KSrSiTe3 (C2/m) by PBEsol's harmonic phonons => band gap shift due to zero-point motion in a fixed cell -112 meV, ΔE$_{g}$(300 K) at fixed lattice parameters -266 meV